First-principles data

When the band of the symmetric C-H stretch of CH2 bonded to C and Si (one mode per cell) at the reacting site before the step O-H* + O-Si(nPr)Cl2* → (O)2Si(nPr)Cl* + HCl (earlier: Si(nPr)Cl3 binds at O-H and loses Cl as HCl) on a-SiO<sub>2</sub> (4.1 OH/nm²) (simulation cell of 1.5 nm²) is calculated with rev-vdW-DF2 (remark: one small patch, and a learned potential made the glass), the average interatomic distance in the bonds that stretch is 1.108 Å.

We ran PBEsol on the band of the O-C stretch of CH bonded to two C and O (mixed with the C-C stretch of CH3 bonded to C; one mode per cell) at the reacting site after the step AlMe2(OiPr) → AlMe(OiPr)* + Me* on pristine Mo(110) (simulation cell of 1.1 nm²) (remark: the product may have lower forms) and found that its average interatomic distance in the bonds that stretch is 1.459 Å.